First-principles data

[PBEsol] Mn3ZnF8 (C222), neutral F vacancy (site 3 of 3), 36-atom cell (remark: not the ground state): net magnetic moment of the simulation cell (spin only) = 44 Bohr magnetons, maximum site-projected spin moment = 4.372 Bohr magnetons
[MS-B86bl] (010) PtCa₂P surface (Amm2), 8.6 Å slab: DOS near E_F (about ±0.2 eV) = 0.475 states/eV per atom
[HSE06+D3(BJ)] Hf2TiSnS8 (P2/m): calculated band gap E_g = 1.12 eV
[r2SCAN] TaZr₃C₂N₂ (R3̄m), neutral nitrogen monovacancy, supercell of 32 atoms: DOS near E_F (about ±0.4 eV) = 0.283 states/eV per atom